Computed values

r²SCAN gives the (010) facet of YPb2TaO6 (yttrium lead tantalum oxide) (space group Amm2) (9.3 Å film) an ionization energy of 6.3 eV.